| Formula | Symmetry | Case | Method | Remark | Result |
|---|---|---|---|---|---|
| MgTi3Fe4 | R-3m | - | v2-sregTM | doubtful | calculated energy band gap 0.00 eV |
| Cu2ZnSiSe2Te2 | C2 | - | r²SCAN | - | volume per atom 23.8 A^3/atom |
| SrMoS4 | I41/amd | +1.5% isotropic strain within the (001) plane | M06-SX | - | calculated energy band gap 2.14 eV |
| Au3InSnBi | R3 | - | HSE | - | calculated energy band gap 0.00 eV |
| CHCl3 | P63 | at a pressure of 3 GPa | GLLB-SC | - | hole effective mass (harmonic mean over directions) 3.281 m₀ |
| RbK2Cu3As2 | R-3m | - | GGA-PBEsol | - | electron band mass 0.33 m₀ |
| Y3InS6 | Cmc21 | - | HSE | - | calculated minimum vertical band gap 3.197 eV |
| PdGa2F8 | C2/m | - | rev-vdW-DF2 | - | calculated minimum vertical band gap 0.394 eV |